First-principles data

1. substitutional Hf on an Zn site near the amorphous HfO₂/amorphous InGaZn₄O₇ interface, interface 1, depth 2.1 Å into a-InGaZn₄O₇, 4 oxygen neighbors: DFT-r2SCAN (remark: one site in one model; shallow levels aren't counted) stable defect charge from VBM to CBM of amorphous InGaZn₄O₇ 2 e